compound & symmetry & functional & remark & result \\
\hline
Sr2AgRhO6 & P21/c & HSE06 & - & calculated E_g (one spin channel) 3.28 eV \\
IrSCl & P3m1 & r2SCAN+rVV10 & - & formation energy -0.58 eV atom⁻¹ \\
MoLaN3 & Pm & r2SCAN & - & Bader partial charge averaged over La sites 2.00 e; Bader partial charge averaged over Mo sites 2.29 e; Bader partial charge averaged over N sites -1.43 e \\
Cu2GaAl2 & Pmmn & r2SCAN & metallic, and in good metals electrons carry most of the heat & B/G ratio 1.71; longitudinal acoustic velocity 5.90 km s⁻¹; v_t 3.38 km s⁻¹; average sound velocity 3.76 km s⁻¹; Debye temperature 458 K; glass limit of κ_lat 1.2 W m-1 K-1 \\